Calculated properties

tetragonal Mo8Ru(110) in I4/mmm, 13.2 Å thick layer by WC -> electron work function 4.55 eV
Cu3Au-type MnNi3, Mn-site Y, on 1 of 8 sublattice sites by r2SCAN -> unit-cell edge length a 3.584 Å, average distance from the dopant site to its 12 nearest neighbors 2.631 Å, change in average atomic volume 3.098 %
AuAl in P4/nmm, (101) surface, 8.8 Å film by PET-OMAD-S (machine-learned potential) -> γ_surf 1.24 J m-2
Hf3TiS4Se4, sheet by sX-LDA (remark: doubtful) -> electron affinity (EA) 5.45 eV
monoclinic Al3AsP2 in Cc by LDA -> mixing energy relative to AlAs and AlP in the F-43m structure 2.894 meV atom⁻¹, hole conductivity effective mass (directional harmonic mean) 0.310 mₑ
monoclinic AgAu2I4 in C2 by OFR2 -> theoretical band gap 0.00 eV
monoclinic ordered Al0.75In0.25Se in Cm by rev-vdW-DF2 -> bulk modulus B 29 GPa
triclinic Bi4Sb2S2Te7 in P1, 2D form, 1L by TASK (remark: doubtful) -> IP 5.64 eV
TiTa2Ge2 in P4/mbm, (100) surface, 6.7 Å film by PBEsol+DMFT -> largest long-lived d-shell local moment in the paramagnetic state 0.263 μB, largest instantaneous d-shell magnetic moment 1.626 μB, quasi-particle mass in units of the bare band mass 1.085
trigonal InYAl2N4 in P3m1, In_{i} (q = 0), biaxially strained by +3% in the (0001) plane (ordered-cell indices), supercell of 32 atoms by LDA -> theoretical occupied-unoccupied gap 0.000 eV
rhombohedral Mn3Ga4 in R-3m by r²SCAN+rVV10 -> density of electronic states g(E) within roughly 0.2 eV on either side of the Fermi level 0.434 states/eV per atom, near-EF spin polarization -25.76 %, maximum spin magnetic moment on a single atom 3.162 μB
tetragonal In2TeS4 in I4/m, Va_{S} (q = 0), 28-atom supercell by HSE06 -> theoretical max. energy gap near EF 2.125 eV, theoretical occupied-unoccupied gap 2.125 eV
tetragonal ordered Cd0.25Zn0.75O(100) in I-42m, 4.7 Å thick layer by r2SCAN -> γ_surf 2.01 J m-2
Ga6Se5S, Va_{Se} (q = 0) (site 4 of 5) in a sheet, vs. pure elements, 36 atoms/cell by r²SCAN+D3(BJ)-ATM (remark: doubtful: it includes the strain energy of another functional's geometry) -> E_form 3.09 eV
Pd3Te4 in I41/amd, Ni substituting for Pd (4-fold site), 1 in 12 by TM (remark: doubtful: it includes the strain energy of another functional's geometry) -> energy of substitution 0.30 eV
monoclinic PdPt3Ni6 in Pm by r2SCAN -> mean atomic volume 12.7 A^3/atom
TiSnS3Se, Sn_{Ti} (q = 0) (next to 4 S and 2 Se) in a sheet, 36-atom supercell by LDA (remark: doubtful) -> electron affinity (EA) 5.84 eV
Mg7In in P-6m2 by mBEEF (remark: doubtful: it includes the strain energy of another functional's geometry) -> formation enthalpy -0.06 eV/atom
hexagonal Ta2V3Sn in P6_3/mmc by r²SCAN+D3(BJ)-ATM -> density of electronic states g(E) within roughly 0.4 eV on either side of the Fermi level 1.077 states/eV per atom
RbKSr2I6 in R3, neutral Sr vacancy (site 2 of 2), 30-atom cell by PBEsol+D3(BJ) -> M_tot per cell 2 μB, maximum spin magnetic moment on a single atom 0.449 μB
hexagonal Mn3GeSn2 in P6/mmm, Sb_{Sn}, 1 out of 12 by PBEsol -> density of electronic states g(E) within roughly 0.4 eV on either side of the Fermi level 0.699 states/eV per atom, near-EF spin polarization -0.67 %, M_tot per cell 38.29 μB, maximum spin magnetic moment on a single atom 2.274 μB
monoclinic CrMo3B4 in Cm by PBEsol+DMFT -> largest long-lived d-shell local moment in the paramagnetic state 0.392 μB, largest instantaneous d-shell magnetic moment 1.964 μB, quasi-particle mass in units of the bare band mass 1.218
wurtzite indium(III) phosphide in P6_3mc, Nb_{In}, 1 out of 18 by PBEsol (remark: doubtful: the moment doesn't fit the electron count, so bands are partly filled on this k-mesh) -> M_tot per cell 1.75 μB, maximum spin magnetic moment on a single atom 0.893 μB
cubic MgPrNi4 in F-43m, Va_{Mg} (q = 0), vs. pure elements, 24 atoms/cell by PET-OMat-S (machine-learned potential) -> E_form 1.09 eV